Formula & Space group & System & experiment & Functional & Remark & Result \\
\hline
mercurous fluoride & P63mc, no. 186 & - & - & HSE12 & - & DOS near E_F (about ±0.2 eV) 0.182 states/eV per atom; average Fermi velocity 10.56 10⁵ m/s \\
ScHf2As & Cmcm & - & - & r2SCAN meta-GGA & - & calculated density 9.665 g/cm³; avg. NN distance r_NN 2.752 Å; lattice parameter a 3.552 Å; length of lattice vector b 10.68 Å; unit-cell edge length c 8.641 Å; average distance from the Hf site to its 10 nearest neighbors 3.048 Å \\
Sn5Si10C & P3m1, no. 156 & - & - & MACE-MPA-0 (machine-learned potential) & - & volume 23.3 Å³ per atom \\
SnSTe & P2/m, no. 10 & - & - & r2SCAN+rVV10 & - & lattice parameter a 6.484 Å; length of lattice vector b 3.887 Å; unit-cell edge length c 6.692 Å; calculated density 5.495 g/cm³; avg. NN distance r_NN 2.711 Å; β angle of the conventional unit cell 94.23 ° \\
AlNa2H5 & P4/mmm, no. 123 & +3.6% biaxial strain in the (110) plane, other dimensions held & - & AM05 & - & electron effective mass 0.43 mₑ \\
CuThPO & P4/nmm, no. 129 & - & - & r2SCAN meta-GGA & - & reflectance at 589 nm 41.72 %; refractive index at 589 nm 4.256; imaginary refractive index (589 nm) 1.260; refractive index at 193 nm 2.495; imaginary refractive index (193 nm) 1.751 \\
Sn2InAg8 & C2/m, no. 12 & - & - & DFT (PBEsol) & - & volume 18.3 Å³ per atom \\
Ca2Pd2Sn3Pb & Cm & on the lattice of Ca2Pd2Sn3Ge & - & r2SCAN meta-GGA & - & avg. NN distance r_NN 2.815 Å; average distance from the Pb site to its 7 nearest neighbors 3.003 Å \\
ZrPbAl2O6 & R3, no. 146 & R3 order with 23% unlike pairs & - & SevenNet-l3i5 (machine-learned potential) & - & volume 11.7 Å³ per atom \\
SrPdH6 & R-3m & - & - & WC & - & computed E_g 1.54 eV \\
Ru3Ti5 & Im-3m, no. 229 & - & - & HSE12s & - & computed E_g 0.00 eV \\
Ta2MoWSi2C6 & Cm & +1.2% biaxial strain in the (001) plane & - & r2SCAN meta-GGA & - & DOS near E_F (about ±0.4 eV) 0.389 states/eV per atom; E_strain 4.049 meV per atom; average in-plane stress (tensile positive) 4.385 GPa \\
RbKMoCl4Br2 & C2 & +2.4% uniaxial strain along [001], other dimensions held & - & HSE06 hybrid DFT & - & computed E_g 1.34 eV \\
BrI & P63/mmc, no. 194 & - & BrI (Cmc21): formation enthalpy = -10.5 kJ/mol (298 K) & rev-vdW-DF2 & - & formation energy from the elements -0.01 eV per atom \\
TlNi3Y2Ge4 & P-4m2, no. 115 & - & - & DFT (PBEsol) & - & lowest ω_opt(Γ) (< 0 if imaginary) 31.40 cm-1 \\
Ba2AsTaO6 & Fm-3m, no. 225 & - & - & WC & - & computed E_g 2.30 eV \\
L12 PtNi3 & Pm-3m & spins ferromagnetic & - & HSEsol & - & DOS near E_F (about ±0.4 eV) 0.583 states/eV per atom; near-E_F spin polarization -65.15 %; highest spin magnetic moment among all atomic sites 1.032 μB \\
copper aluminum oxide & I-42d, no. 122 & - & - & r2SCAN meta-GGA & - & computed E_g 0.00 eV \\
Pb4SrBaO6 & Amm2, no. 38 & - & - & optB88-vdW & - & electron effective mass 0.37 mₑ \\
ZnHg2Cd2Se5 & I-4m2, no. 119 & +1% uniaxial strain along [001] & - & DFT (PBEsol) & - & volume 27.4 Å³ per atom \\
V2Pt3 & Immm & -1.5% biaxial strain in the (100) plane & - & DFT (PBEsol) & - & DOS near E_F (about ±0.2 eV) 0.819 states/eV per atom; E_strain 12.02 meV per atom; average in-plane stress (tensile positive) -9.085 GPa \\
PbFeTeO6 & P312, no. 149 & - & - & MS-B86bl & - & total magnetic moment per atom 0.22 μ_B/atom \\
VPt2Te6 & P-3m1 & - & - & r2SCAN+D3(BJ) & - & total magnetic moment per atom 0.20 μ_B/atom \\
beryllium silicon nitride & P3m1, no. 156 & - & - & r2SCAN+rVV10 & doubtful: it includes the strain energy of another functional's geometry & energy relative to the ordered Pna21 structure 177.9 meV per atom \\